{"compound": "CoCuO4", "space_group": "I41md", "method": "DFT (PBEsol)", "DOS near EF (about ±0.4 eV) [states/eV per atom]": 0.688, "spin polarization near the Fermi level [%]": -22.35, "highest spin magnetic moment among all atomic sites [Bohr magnetons]": 0.914}